Simulation summary

## W segregated at the fcc Ir Σ5 (310)[001] symmetric tilt GB, number of solute atoms per unit GB area = 1.07 nm⁻²
RPBE results
remark: the same calculation in r2SCAN missed its lab check
most negative segregation energy among the sites, from the most stable site in bulk Ir (negative = attractive): -0.29 eV